Simulation summary

Q: What does HSE06 on r2SCAN geometries give for an O atom (bonded to 4 Zn; 2.48 Å from the defect) at an O vacancy (charge +2; the missing O was bonded to 1 In and 3 Zn; nearest metals Zn at 1.9 Å, Zn at 2.1 Å, In at 2.2 Å, Zn at 2.5 Å and Zn at 3.6 Å) in amorphous mixed oxide of indium, gallium and zinc in the atomic proportions 1:1:4 (remark: such values missed their lab check; a learned potential made the glass)?
A: The C_Q(¹⁷O) is 1.93 MHz.

Task: estimate the B2GP-PLYP-D3(BJ)//ωB97X-D3(BJ) result for the gas-phase dissociative ionization e⁻ + SiHFCl → SiHF⁺ + Cl + 2 e⁻ (remark: not checked against measurements).
Answer: E_th (thermochemical, 0 K) 12.72 eV

Q: What does r2SCAN-D4//ωB97X-D3(BJ) give for the gas-phase dissociation GaH(OH) → Ga(OH) + H (remark: not checked against measurements)?
A: The bond cleavage energy at 0 K is 1.21 eV.

Q: What does HSE06 (relaxed in HSE06) give for nitrogen substituting for oxygen in amorphous indium gallium oxide with In:Ga = 1:1 (at the oxygen site bound to gallium at 1.84 and 1.86 Å and to indium at 2.08 Å before defect formation) (remark: a learned potential made the glass; not checked against measurements, and a related check on crystals missed; the RPA puts such levels lower in energy; one site in one model)?
A: The (+/-) level's depth below the conduction band minimum is 0.45 eV.

Q: What does rev-vdW-DF2//r2SCAN+rVV10 give for the reaction O-H* + SiMe3(NMe2) → O-SiMe3* + HNMe2 (first ligand exchange) on amorphous SiO2 with 4.1 OH/nm² (periodic surface cell, 1.45 nm²) (remark: not checked against measurements; one patch of a glass that a learned potential made)?
A: The energy of adsorption before reaction, with negative values for bound states is -0.97 eV, the energy of the separated products relative to the separated reactants is -0.92 eV, the reaction energy ΔE, separated reactants → separated products, at the most favorable site found is -0.96 eV, the energy change from separated reactants to products still adsorbed on the surface is -1.39 eV and the desorption energy of the gaseous product is 0.47 eV.

Q: What does B2GP-PLYP-D3(BJ)//ωB97X-D3(BJ) give for electron-impact ion-pair formation from gas-phase NCl2Br giving NClBr⁺ and Cl⁻ (remark: not checked against measurements)?
A: The E_th (thermochemical, 0 K) is 7.69 eV.

Q: What does r2SCAN on r2SCAN+rVV10 geometries give for a vacant O site at the 180° domain wall lying in the (100) plane of the polar o-phase (Pca2₁) of Hf0.5Zr0.5O2 (DW with tetragonal motif retained and polar layers lined up, [001] layered cation order, net defect charge +2 e, frac. coords (0.25, 0.75, 0.25) in the nonpolar parent, O site (CN 3), 51 Å² of DW per defect) (remark: not checked against measurements; the defect changes its form as the wall passes; the periodic cell distorts the wall's potential step; uncorrected for its images' field, which can attract the wall)?
A: The magnitude of the defect energy difference between the two domains is 0.067 eV.

Task: estimate the ωB97M-V//ωB97X-D3(BJ) result for gaseous MoCl(CO)5 (name: pentacarbonylchloromolybdenum).
Answer: change in cation energy upon geometry optimization from the neutral structure -0.43 eV and ΔE for anion relaxation from the neutral equilibrium structure -0.29 eV

Task: estimate the transition-state theory with Eckart tunneling on ωB97M-V//ωB97X-D3(BJ) result for the gas-phase oxidative addition Ir(C2H4)Cp + CH3OH → IrH(C2H4)(CH3O)Cp (remark: this method missed its lab check on rates; overstated, as the saddle lies below the reactants; may be far slower at low pressure).
Answer: log10(k_∞/cm³ molecule⁻¹ s⁻¹) at 100 °C -14.5, log10(k_∞/cm³ molecule⁻¹ s⁻¹) at 200 °C -14.5, log10(k_∞/cm³ molecule⁻¹ s⁻¹) at 300 °C -14.5 and log10(k_∞/cm³ molecule⁻¹ s⁻¹) at 400 °C -14.5

Q: What does r2SCAN give for antipolar orthorhombic HfO2 (space group Pbca) in which zirconium substitutes for 25% of the cations by filling consecutive cation layers one at a time (layers normal to b of the polar phase) (Hf24Zr8O64 supercell, zero stress)?
A: The calculated E_gap (counting any defect levels) is 4.7 eV.

Task: estimate the LAK result for ScNi4Sn (#216) (DFT-r2SCAN optimised crystal structure).
Answer: ⟨v_F⟩ 2.87 ×10⁵ m/s

Task: estimate the HSE06 on r2SCAN geometries result for a Zn atom (bonded to 4 O; 3.23 Å from the defect) at an O vacancy holding one H (charge +1; as H on metal; the missing O was bonded to 1 Ga and 2 Zn; nearest metals Ga at 1.8 Å, Zn at 2.0 Å, Zn at 2.3 Å, Zn at 2.9 Å and Zn at 3.2 Å) in amorphous In-Ga-Zn oxide (In:Ga:Zn = 5:1:3) (remark: such values missed their lab check; a learned potential made the glass).
Answer: electric quadrupole interaction constant C_Q(⁶⁷Zn) 12.5 MHz